| Formula | System | Functional | Result |
|---|---|---|---|
| third transition state in the aqueous cleavage of the Si-O bond of SiF3-OTi(OH)3 (a cluster model of a silicate of Ti) by HF | 3 further explicit waters, etchant at 1 mol/L, associative path; at this point: Si-O forms | B3LYP-D4/C-PCM | Si–O(leaving group) distance 1.712 angstrom; unsigned wavenumber of the imaginary mode 71 1/cm; interatomic distance r(Si-O) for the developing bond 2.947 angstrom; angle between the incoming and leaving groups at the reaction center 73 deg |
| the first intermediate in the aqueous cleavage of the Si-O bond of SiF3-OTi(OH)3 (a cluster model of a silicate of Ti) by HF2⁻ | 3 further explicit waters, etchant at 1 mol/L, associative path; at this point: adduct | B3LYP-D4/C-PCM | Si–O(leaving group) distance 1.644 angstrom |